First-principles data

cotunnite HfO2 [Pnma], Pd substituting for Hf, 1 in 8
functional: DFT-HSE06
lattice constant a: 5.652 Å
lattice constant b: 3.305 Å
lattice constant c: 6.423 Å
mean distance from the doped site to its 9 nearest neighbours: 2.336 Å
change in volume per atom: 0.972 %

Ti5WGe2Si2 [Cmmm], (100) surface, 7.1 Å film
functional: rev-vdW-DF2
remark: doubtful: it includes the strain energy of another functional's geometry
surface energy: 1.9 J/m²

Ti3Ta [Imm2]
functional: rev-vdW-DF2
remark: doubtful: it includes the strain energy of another functional's geometry
formation energy: 0.1 eV per atom

PbRu2O6 (lead ruthenium oxide) [P-31m, no. 162]
functional: MACE-MPA-0 (machine-learned potential)
shear modulus (Hill average): 30.39 GPa
Young's modulus (Hill average): 79.29 GPa
elastic constant C11: 153.6 GPa
elastic constant C12: 80.56 GPa
elastic constant C13: 32.87 GPa
elastic constant C33: 73.87 GPa

SnGe [R3m], neutral Ge interstitial, 32-atom cell
functional: DFT-r2SCAN
density of states within about 0.4 eV of the Fermi level: 0.134 states/eV per atom

ordered Cd0.125Hg0.5Zn0.375Te [Cmm2, no. 35], bismuth substitutional on zinc (site 2 of 2), 1-in-6 replacement
functional: DFT-r2SCAN
calculated widest gap near the Fermi level: 0.264 eV
calculated gap between filled and empty levels: 0.000 eV

NaCl-type gallium(II) telluride
functional: DFT-PBEsol
density of states within about 0.2 eV of the Fermi level: 0.397 states/eV per atom
mean Fermi velocity: 11.52 10⁵ m/s

SrMnRhGe2, (100) film, about 8 Å thick, with Fe for the outermost Mn
functional: DFT-PBEsol
work function: 3.9 eV

Cd2ZnS2Te(010) surface [Imm2, no. 44], film thickness 6.3 Å
functional: DFT-PBEsol
surface energy: 0.4 J/m²

chalcopyrite silver indium ditelluride, molybdenum substitutional on silver, with 10% molybdenum
functional: vdW-DF-cx
remark: doubtful
net spin moment of the cell: 0.292 μB
largest spin moment on one atom: 0.158 μB

HfV2Ga4 [I4/mmm], (101) surface, 16.0 Å film
functional: DFT-r2SCAN
mean distance to the nearest neighbour: 2.544 Å
distance between the film's outermost nuclei: 14.57 Å
shortest distance between two atoms: 2.418 Å

MgHOF [Pnma], Se substituting for O, 1 in 8
functional: MN15-L
calculated widest gap near the Fermi level: 3.477 eV
calculated gap between filled and empty levels: 3.477 eV

RhCoP [P4/nmm]
functional: DFT-PBEsol
lowest optical phonon at the zone centre (negative if imaginary): 113.0 cm⁻¹

Ca3PdGa3Ge2 (calcium palladium gallium germanide) [P31m, no. 157], neutral germanium-on-palladium antisite, 54-atom supercell, referenced to the pure elements
functional: vdW-DF-cx
remark: doubtful: it includes the strain energy of another functional's geometry
formation energy: 0.7 eV

RuBiSb [P21/c], (110) surface, 8.7 Å film
functional: DFT-r2SCAN
calculated band gap: 0.0 eV

LaCu2Sb2Se2O4 [I4/mmm, no. 139], lithium substitutional on copper, 1-in-8 replacement
functional: SOGGA
remark: doubtful: it includes the strain energy of another functional's geometry
substitution energy: -1.2 eV

InAlO3, (100) film, about 10 Å thick (on the ordered crystal's own axes), with Se for the outermost O
functional: DFT-PBEsol
electron affinity: 4.7 eV

Ta10Ge7 (tantalum germanide) [P-31m, no. 162], (11-20) surface, film thickness 7.7 Å
functional: DFT-r2SCAN
work function: 4.2 eV

Mn3Fe3Ni4 intermetallic [P4/mmm, no. 123]
functional: MEAM (force field)
remark: without LO-TO splitting
highest zone-center phonon: 265 cm⁻¹

CoPd [P-6m2]
functional: DFT-r2SCAN
volume: 13 Å³ per atom

ordered In0.25Ga0.75P0.75As0.25(11-20) surface [R3m, no. 160], film thickness 4.0 Å
functional: r²SCAN+D4
calculated smallest direct gap: 2.192 eV

TiRhCuAl intermetallic [F-43m, no. 216], gallium substitutional on aluminum, 1-in-8 replacement
functional: DFT-PBEsol
substitution energy: 0.4 eV

Pt2BiSe3 [R-3m], neutral Bi vacancy, 48-atom cell
functional: GAM
density of states within about 0.4 eV of the Fermi level: 0.426 states/eV per atom

Ba5Sb2O2 [C2/m, no. 12]
functional: PBEsol+D3
hole mass (harmonic mean over directions): 0.996 m_e